First-principles data

## cleavage of the Si–O bond in SiF3-OH by aqueous H3PO4, plus 3 explicit H2O, etchant conc. 1 M, proceeding associatively
PBE0-D3(BJ)/SMD//B3LYP-D4 results
remark: this method missed its lab check
Gibbs energy change from the separated reactants to the first intermediate (adduct) at 25 °C: 11.8 kJ/mol
relative free energy of the second transition structure (H transfer) at 25 °C, with the sum of the isolated reactants set to zero: 20.6 kJ/mol
Gibbs free energy of the second intermediate (adduct) relative to the separated reactants at 25 °C: 20.4 kJ/mol
Gibbs free energy of the product complex relative to the separated reactants at 25 °C: 40.7 kJ/mol

## the aqueous cleavage of the Ga-N bond of Ga(OH)2(H2O)-NHGa(OH)2(H2O) (a cluster model of GaN) by HF2⁻, 3 further explicit waters, etchant at 1 mol/L, a path on which the metal first binds the new group
PBE0-D3(BJ)/SMD//B3LYP-D4 results
remark: this method missed its lab check; includes the metal's uptake of water; the metal may hold too few waters; forms with a further bridge, which can be much lower, were left out
G_rel of the 1st intermediate (intact bond, new metal-bound group other than H2O, T = 25 °C, referenced to separated reactants): -26.9 kJ/mol
Gibbs energy at 25 °C of the 2nd TS (Ga–F bond formation, 2 hydrogen transfers) minus that of the separated reactants: -14.3 kJ/mol
Gibbs energy ΔG of the Ga–N bond-breaking transition state TS3 at 25 °C referenced to infinitely separated reactants: 18.7 kJ/mol

## hydrolysis of the Si–O bond of Si(CH3)2F-OSiH3 (a low-k organosilicate cluster model) in aqueous solution, +3 explicit H2O, pure H2O, associative
ωB97M-V/SMD//B3LYP-D4 results
remark: this method missed its lab check
Gibbs energy change from the separated reactants to the first intermediate (adduct) at 25 °C: 91.2 kJ/mol
Gibbs free energy of the second intermediate (adduct) relative to the separated reactants at 25 °C: 94.8 kJ/mol

## Si-C scission of SiF3-CH2Cl by F⁻ in water, modelling a low-k film before or after plasma exposure, plus 3 explicit H2O, etchant conc. 1 M, proceeding associatively
ωB97M-V/C-PCM//B3LYP-D4 results
remark: this method missed its lab check
Gibbs energy change from the separated reactants to the first intermediate (adduct) at 25 °C: -32.0 kJ/mol
Gibbs free energy of TS2 (Si–O bond formation) relative to the separated reactants at 25 °C: -17.5 kJ/mol
Gibbs free energy of the second intermediate (adduct) relative to the separated reactants at 25 °C: -22.5 kJ/mol
ΔG_TS3 (relative to separated reactants, Si-C breaking, H transfer, T = 25 °C): 78.2 kJ/mol
Gibbs free energy of the product complex relative to the separated reactants at 25 °C: -139.4 kJ/mol